{"formula": "amorphous SiO2 with 4.1×10¹⁴ OH/cm²", "case": "reaction O-H* + HfCp(OMe)3 → O-Hf(OMe)3* + CpH (HfCp(OMe)3 = (cyclopentadienyl)trimethoxohafnium), 1.45 nm² surface unit cell, gas-phase pressure of 10 Pa", "xc": "transition-state theory on ωB97M-V//r2SCAN+rVV10", "remark": "r2SCAN+rVV10 missed its lab check on sticking probabilities; one patch of a glass that a learned potential made; the adsorbed and transition states count from slightly different forms of the surface; the reference surface relaxed to a lower form; the slab has a lower form; with estimated vibrations", "base-10 logarithm of the per-site net rate in s⁻¹ at 150 °C, assuming no competing reactions": -2.8, "base-10 logarithm of the per-site net rate in s⁻¹ at 250 °C, assuming no competing reactions": -3.3, "base-10 logarithm of the per-site net rate in s⁻¹ at 350 °C, assuming no competing reactions": -3.7, "base-10 logarithm of the per-site net rate in s⁻¹ at 450 °C, assuming no competing reactions": -3.9}
{"formula": "bare Cu(111)", "case": "reaction Hf(NEtMe)4 → C12H31HfN4* + H* (by C-H scission; Hf(NEtMe)4 = tetrakis(ethylmethylamido)hafnium) at a full inhibitor layer of 3-hexyne (bound by hexyne → C6H9* + ½ H2; 2.7 per nm²), 1.48 nm² cell, gas at 10 Pa", "xc": "transition-state theory on optB88-vdW//r2SCAN+rVV10", "remark": "not checked against measurements; a product has no bond to the surface, and might desorb; an unconfirmed saddle; assumes that the H is carried off; the inhibitors move aside, over an unknown barrier; with estimated vibrations", "base-10 logarithm of the per-site net rate in s⁻¹ at 150 °C, assuming no competing reactions": -10.5, "base-10 logarithm of the per-site net rate in s⁻¹ at 250 °C, assuming no competing reactions": -9.3, "base-10 logarithm of the per-site net rate in s⁻¹ at 350 °C, assuming no competing reactions": -8.5}
{"formula": "bare W(110) surface", "case": "reaction Mo(PhEt)2 → C16H19Mo* + H* (by C-H scission; Mo(PhEt)2 = bis(ethylbenzene)molybdenum) at a full inhibitor layer of acetic acid (bound by AcOH → C2H3O2* + ½ H2; 7.4 per nm²), 1.48 nm² surface unit cell, gas-phase pressure of 10 Pa", "xc": "transition-state theory on rev-vdW-DF2//r2SCAN+rVV10", "remark": "not checked against measurements; a structure isn't fully relaxed; from a constrained structure, not a true saddle; the final products' energy is unknown; the inhibitors move aside, over an unknown barrier; with estimated vibrations", "base-10 logarithm of the per-site net rate in s⁻¹ at 150 °C, assuming no competing reactions": -55.4, "base-10 logarithm of the per-site net rate in s⁻¹ at 250 °C, assuming no competing reactions": -45.4, "base-10 logarithm of the per-site net rate in s⁻¹ at 350 °C, assuming no competing reactions": -38.5}
{"formula": "bare Ru(0001) surface", "case": "reaction MoOF4 → MoOF3* + F*, 1.01 nm² surface unit cell, gas-phase pressure of 10 Pa", "xc": "transition-state theory on r2SCAN+rVV10", "remark": "this method missed its lab check on sticking probabilities; a higher saddle may lie on the way; the adsorbed molecule has a nearly broken bond; the product can fall back, so it assumes a further step that takes 1 s", "base-10 logarithm of the per-site net rate in s⁻¹ at 150 °C, assuming no competing reactions": 2.5, "base-10 logarithm of the per-site net rate in s⁻¹ at 250 °C, assuming no competing reactions": 2.2, "base-10 logarithm of the per-site net rate in s⁻¹ at 350 °C, assuming no competing reactions": 1.9, "base-10 logarithm of the per-site net rate in s⁻¹ at 450 °C, assuming no competing reactions": 1.7}